InGaZnO4 (amorphous, low density, 5.24 g/cm³), O atom (neighbours Ga at 1.87 Å (which has 4 O), Zn at 2.04 Å (4 O), In at 2.25 Å (6 O), In at 2.25 Å (5 O); 3.89 Å from the defect) at an O vacancy holding one H (charge -1; as H on metal; the missing O was bonded to 2 In and 2 Zn; nearest metals Zn at 2.1 Å, In at 2.2 Å, In at 2.3 Å, Zn at 2.3 Å and Ga at 3.4 Å) by LAK on r2SCAN geometries (remark: such values missed their lab check; a learned potential made the glass; it may ionize in a larger cell; metals trap two of the electrons, and in HSE06 such forms are almost never as stable as charge +1) -> quadrupole coupling C_Q of ¹⁷O -1.43 MHz, field-gradient asymmetry η 0.52